crystal  symmetry  case  functional  remark  lowest optical phonon at the zone centre (negative if imaginary) [cm⁻¹]
wurtzite CdS  P63mc  +2.25% shear strain between [11-20] and [0001]  r²SCAN  -  42.35
WZrSSe₃  P3m1  -  GFN1-xTB (tight binding)  doubtful: it relaxed to a cell whose proportions differ from the given one's by over 8%  19.33
ordered Ge₀.₂₅Si₀.₇₅  P3m1  +2% biaxial strain in the (10-10) plane  GFN1-xTB (tight binding)  -  81.71
barium carbide (BaC₂)  I4/mmm  on the lattice of SrC2  PBE  -  136.5
hcp Cu  P63/mmc  -  SevenNet-0 (machine-learned potential)  -  102.0
H₃Cu₂O₃Br  R3̄m  -  SevenNet-l3i5 (machine-learned potential)  -  29.50
Tl₂MnCoI₆  P3̄m1  -  PET-OMat-S (machine-learned potential)  -  -31.70
tantalum diselenide (TaSe₂)  -  isolated sheet, -1% biaxial strain in its plane  PBEsol  -  136.5
LaNi₃Sn₂  P6/mmm  -  PET-OMat-S (machine-learned potential)  -  -50.94
Cd₂Hg₂S₃Te  P3m1  -  PET-OMat-S (machine-learned potential)  -  19.42
Sn₂PbSi  R3m  -  MACE-MPA-0 (machine-learned potential)  -  29.62
2H-gallium phosphide  -  +2.4% uniaxial strain along [11-20]  PBE  -  76.32
ScInN2  R-3m  +1% biaxial strain in the (11-20) plane  PET-OMat-S (machine-learned potential)  -  120.5
WSSe  P-6m2  -  PBE+D3(BJ)  -  28.85
CuFeV₂O₇  C2  -  MACE-MPA-0 (machine-learned potential)  -  -29.60
cobalt chloride (CoCl₂)  P3̄m1  -  vdW-DF-cx  -  167.0
ZrVIrSi₂  I4̄m2  -  SevenNet-0 (machine-learned potential)  -  99.55
copper(I) bromide-IV  -  -  LDA  -  66.04
TiAu₂  I4/mmm  +1.6% biaxial strain in the (001) plane  PBE  -  115.9
Cd2Bi  P6/mmm  -  PET-OMat-S (machine-learned potential)  -  -36.48
MnSnO3  R3c  -  rigid-ion Morse (force field)  -  132.1
cadmium chloride (CdCl₂)  -  isolated sheet, +3% uniaxial strain in its plane, at right angles to a shortest lattice vector, other dimensions held  LDA  -  129.0
AuLiSe  P4/mmm  -  PBE  -  -82.94
Hf2S  P63/mmc  at 8 GPa  PET-MAD-S 1.6 (machine-learned potential)  -  77.08